First-principles data

When an O atom (in ClH3MoO3; bonded to H and Mo; donating an H bond to O) of the adsorbed product of the step O-MoCl2(OH)2* + H2O → O-MoCl(OH)3* + HCl (earlier: MoCl5 binds at O-H and loses Cl as HCl, then H2O replaces the grafted group's Cl with OH, releasing HCl (twice)) on (101) surface of α-cristobalite SiO<sub>2</sub> with a single-silanol density of 4.9 nm⁻² (surface coverage 0.61 nm⁻²) is calculated with r²SCAN+rVV10 (remark: the product may have lower forms), the bond distance R(O–H) is 0.99 angstrom, the bond distance R(O–Mo) is 1.81 angstrom, the donated H-bond length (H···O) is 1.66 angstrom and the z − z(top heavy atom of the adsorbate-free surface) is 0.9 angstrom.